Simulation summary

According to PET-OMat-S (machine-learned potential), rhenium substituting for silicon (ReSi) (site 1 of 2) in SiO$_{2}$ (C2/c, No. 15) (1 in 18) (remark: doubtful) has a substitution energy of 7.24 eV. According to r²SCAN+SOC, gallium substituting for indium (GaIn) in InCaB$_{2}$O$_{6}$ (R-3, No. 148) (1 in 4) has a substitution energy of -0.10 eV. At the DFT-PBEsol level, gallium substituting for germanium (GaGe) (site 1 of 3) in Ge$_{5}$Si$_{7}$ (P2, No. 3) (1 in 10) shows a substitution energy of 0.42 eV. According to DFT-r2SCAN, selenium substituting for phosphorus (SeP) (site 3 of 4) in Ga$_{7}$InP$_{8}$ (Amm2, No. 38) (1 in 16) has a substitution energy of 0.90 eV. At the DFT-PBEsol level, yttrium substituting for lanthanum (YLa) (site 2 of 2) in GaLa$_{5}$Te$_{8}$ (I-4, No. 82) (1 in 10) shows a substitution energy of 0.57 eV. According to DFT-r2SCAN, cadmium substituting for silver (CdAg) (site 1 of 2) in Zn$_{12}$Ag$_{3}$Ti (P4/mmm, No. 123) (1 in 6) has a substitution energy of 0.54 eV. At the DFT-PBEsol level, Ag substituting for Ru in Ti2Ru (P4/mmm) (1 in 8) shows a substitution energy of 2.05 eV. According to DFT-PBEsol, tungsten substituting for calcium (WCa) in In$_{2}$Pd$_{4}$YCa (P-6m2, No. 187) (1 in 4) has a substitution energy of 3.61 eV. At the r²SCAN+SOC level, Bi substituting for Se (site 1 of 4) in Sn3GeSe4 (Pm) (1 in 16) (remark: doubtful: it includes the strain energy of another functional's geometry) shows a substitution energy of 1.69 eV. According to PET-OMat-S (machine-learned potential), potassium substituting for strontium (KSr) (10-fold site) in Sr$_{4}$OCl$_{6}$ (P6$_{3}$mc, No. 186) (1 in 16) has a substitution energy of 2.31 eV. At the DFT-r2SCAN level, platinum substituting for zinc (PtZn) in kesterite ZnCu$_{2}$GeS$_{4}$ (I-4, No. 82) (1 in 5) shows a substitution energy of 2.57 eV. At the r²SCAN+rVV10 level, lead substituting for aluminum (PbAl) in AlAgS$_{2}$ (P3m1, No. 156) (1 in 9) shows a substitution energy of 3.35 eV. At the PET-OMat-S (machine-learned potential) level, gallium substituting for cadmium (GaCd) in CdKCl$_{3}$ (Imma, No. 74) (1 in 6) shows a substitution energy of 0.89 eV. According to DFT-PBEsol, thallium substituting for aluminum (TlAl) in Al$_{2}$GaIn$_{3}$Sb$_{6}$ (P2, No. 3) (1 in 4) has a substitution energy of 0.62 eV. According to DFT-PBEsol, zirconium substituting for thulium (ZrTm) in cubic Laves phase Ir$_{2}$Tm (1 in 8) has a substitution energy of -0.12 eV. According to r²SCAN+rVV10, gold substituting for tantalum (AuTa) in double perovskite TaAlSr$_{2}$O$_{6}$ (1 in 4) has a substitution energy of 12.47 eV. According to DFT-r2SCAN, tin substituting for zinc (SnZn) (site 1 of 3) in Ga$_{3}$InZn$_{4}$Ca$_{2}$ (C222, No. 21) (1 in 12) has a substitution energy of 0.10 eV. At the DFT-PBEsol level, copper substituting for palladium (CuPd) (next to 8 Pd and 4 Sc) in Pd$_{6}$HfSc (P4/mmm, No. 123) (1 in 24) (remark: doubtful) shows a substitution energy of 0.52 eV. According to DFT-r2SCAN, zinc substituting for aluminum (ZnAl) in AlIn$_{2}$Zr$_{3}$ (P4/mmm, No. 123) (1 in 4) has a substitution energy of 0.48 eV. At the DFT-HSE06 level, ruthenium substituting for iridium (RuIr) in InIr$_{4}$Se$_{8}$ (I-4m2, No. 119) (1 in 8) shows a substitution energy of -0.04 eV. At the DFT (LDA) level, Ge substituting for In in ScIn2Hf4N7 (C2/m) (1 in 4) (remark: doubtful: it includes the strain energy of another functional's geometry) shows a substitution energy of 0.28 eV. At the SCAN+rVV10 level, Pb substituting for In (site 2 of 2) in In2Ga4BP7 (Cm) (1 in 4) (remark: doubtful: it includes the strain energy of another functional's geometry) shows a substitution energy of 1.98 eV. According to DFT-HSE06, Sr substituting for Ba (7-fold site) in orthorhombic Ba2SiO4 (Pnma) (1 in 8) has a substitution energy of -0.14 eV. At the DFT-HSE06 level, indium substituting for tin (InSn) (next to 6 Ag and 6 Sn) in Sn$_{3}$Ag$_{5}$Pd$_{4}$ (P3m1, No. 156) (1 in 12) (remark: doubtful: it includes the strain energy of another functional's geometry) shows a substitution energy of -0.29 eV. At the r²SCAN+SOC level, germanium substituting for aluminum (GeAl) in Al$_{2}$Ag$_{6}$La (P4/mmm, No. 123) (1 in 8) (remark: doubtful: it includes the strain energy of another functional's geometry) shows a substitution energy of -0.35 eV. According to r²SCAN+SOC, palladium substituting for vanadium (Pd$_\text{V}$) (7-fold site) in V$_{5}$S$_{4}$ (I4/m, No. 87) (1 in 15) (remark: doubtful: it includes the strain energy of another functional's geometry) has a substitution energy of 1.68 eV. According to DFT-PBEsol, silicon substituting for gallium (SiGa) (4-fold site) in Al$_{4}$Ga$_{3}$AgCa$_{2}$ (C222, No. 21) (1 in 9) (remark: doubtful: it relaxed to a cell whose proportions differ from the given one's by over 8%) has a substitution energy of 0.28 eV. According to MACE-MPA-0 (machine-learned potential), indium substituting for palladium (InPd) (6-fold site) in Zn$_{4}$Pd$_{13}$La$_{6}$ (Im-3m, No. 229) (1 in 26) has a substitution energy of 1.91 eV. According to DFT-r2SCAN, Hg substituting for Al in KAg2AlF6 (R-3) (1 in 4) has a substitution energy of 10.01 eV. At the DFT-HSE06 level, Se substituting for Te (5-fold site) in La4Te7 (Cmm2) (1 in 21) shows a substitution energy of -0.48 eV. According to DFT-r2SCAN, arsenic substituting for phosphorus (AsP) in In$_{2}$SrP$_{2}$ (R-3m, No. 166) (1 in 14) has a substitution energy of -0.03 eV. At the DFT-HSE06 level, scandium substituting for tin (ScSn) in SnCa$_{2}$O$_{4}$ (Pbam, No. 55) (1 in 4) (remark: doubtful: it includes the strain energy of another functional's geometry) shows a substitution energy of -2.12 eV.